Calculated properties

orthorhombic Cu6Zn5Al (No. 65), (010) face, 12.6 Å film | HSE12s | electron work function: 4.68 eV
cubic BaSrSnBiO6 (No. 216) | GGA-PBEsol | volume: 15.0 Å³/atom
AlB2-type titanium diboride, boron-site phosphorus, 1 in 16 | SCAN | DOS near E_F (about ±0.4 eV): 0.227 states/eV per atom
tetragonal V5Se4 (No. 87) | OFR2 | DOS near E_F (about ±0.4 eV): 0.686 states/eV per atom
monoclinic Zr6N5 (No. 12) | GGA-PBEsol | min. optical phonon freq. at Γ (imag. as negative): 171.0 cm-1
trigonal ordered Hf0.5Zr1.5AlC (No. 156), carbon-site nitrogen (next to 6 Zr), 1 in 8 | r²SCAN | DOS near E_F (about ±0.4 eV): 0.321 states/eV per atom
triclinic Rh2Pd13 (No. 2), (100) face, 9.0 Å film | HISS | DOS near E_F (about ±0.2 eV): 0.340 states/eV per atom | spin polarization P close to the Fermi level: -51.25 % | largest atomic spin magnetic moment: 1.802 μB
W2Pt4Ni3, (100) film, about 8 Å thick (on the ordered crystal's own axes), with Pd for the outermost Ni | HSE03 | electron work function: 4.26 eV